Task: estimate the PET-MAD-S 1.6 (machine-learned potential) result for TaWTe₄ (P6̄m2) (remark: doubtful: it includes the strain energy of another functional's geometry).
Answer: formation enthalpy -0.2 eV/atom

Q: What does LDA give for ZrSnO₄ (P4̄m2) (remark: doubtful: it includes the strain energy of another functional's geometry)?
A: The formation enthalpy is -2.9 eV/atom.

Q: What does r2SCAN+D3(BJ) give for MgCd₂SnO₄ (Amm2)?
A: The formation enthalpy is -1.6 eV/atom.

Task: estimate the rev-vdW-DF2 result for Sn₃As₄ (Fd3̄m).
Answer: formation enthalpy 0.2 eV/atom